| compound | case | method | remark | log10 θ<sub>eq</sub> of the intact molecule at 250 °C, neglecting reactions |
|---|---|---|---|---|
| model SiOCH: methylated a-SiO<sub>2</sub>, 2.8 Si-CH<sub>3</sub> nm⁻², 1.4 OH nm⁻² | methoxo(methyl)bis(methylcyclopentadienyl)hafnium adsorbed, cell footprint 1.45 nm², gas pressure set to 10 Pa | transition-state theory on rev-vdW-DF2//r2SCAN+rVV10 | not checked against measurements; one patch of a glass that a learned potential made; the slab may have a lower form | -7.7 |